{"formula": "Cd2Hg2S3Se", "sg": "Pmm2", "xc": "GGA-PBEsol", "G_VRH [GPa]": 15.76, "E_VRH [GPa]": 43.37, "Poisson's ratio (Hill)": 0.376, "isotropic aggregate V_P [km/s]": 3.511, "isotropic aggregate V_S [km/s]": 1.565, "θ_D^el [K]": 177.8}
{"formula": "Ga6P2AsSb3", "sg": "#156", "xc": "GGA-PBEsol", "G_VRH [GPa]": 37.23, "E_VRH [GPa]": 92.99, "C11 [GPa]": 116.6, "C12 [GPa]": 36.30, "C13 [GPa]": 30.19, "C33 [GPa]": 129.3}
{"formula": "WTa2Mo3", "sg": "Cmm2", "xc": "EAM (force field)", "G_VRH [GPa]": 104.4, "E_VRH [GPa]": 274.3, "Poisson's ratio (Hill)": 0.313, "isotropic aggregate V_P [km/s]": 5.224, "isotropic aggregate V_S [km/s]": 2.723, "θ_D^el [K]": 357.2}
{"formula": "AuZn2AlTe4", "sg": "#121", "xc": "PET-OMat-S (machine-learned potential)", "G_VRH [GPa]": 19.32, "E_VRH [GPa]": 50.63, "C11 [GPa]": 61.27, "C12 [GPa]": 36.56, "C13 [GPa]": 36.49, "C33 [GPa]": 58.98}
{"formula": "CsRbH2Br4", "sg": "#97", "xc": "PET-OMat-S (machine-learned potential)", "G_VRH [GPa]": 4.72, "E_VRH [GPa]": 12.14, "C11 [GPa]": 15.60, "C12 [GPa]": 9.50, "C13 [GPa]": 5.21, "C33 [GPa]": 14.70}
{"formula": "Ga3AlPSb3", "sg": "#8", "xc": "GGA-PBEsol", "G_VRH [GPa]": 33.24, "E_VRH [GPa]": 83.68, "Poisson's ratio (Hill)": 0.259, "calculated Vickers hardness (empirical relation) [GPa]": 5.019, "isotropic aggregate V_P [km/s]": 4.527, "isotropic aggregate V_S [km/s]": 2.583}
{"formula": "Mg6SnO8", "sg": "#225", "xc": "GGA-PBEsol", "G_VRH [GPa]": 93.66, "E_VRH [GPa]": 226.9, "C11 [GPa]": 225.1, "C12 [GPa]": 84.08, "C44 [GPa]": 113.3}
{"formula": "Nb2Ti2CN", "sg": "Pm", "xc": "PET-OMat-S (machine-learned potential)", "G_VRH [GPa]": 85.09, "E_VRH [GPa]": 223.4, "Poisson's ratio (Hill)": 0.313, "isotropic aggregate V_P [km/s]": 7.002, "isotropic aggregate V_S [km/s]": 3.655, "θ_D^el [K]": 513.0}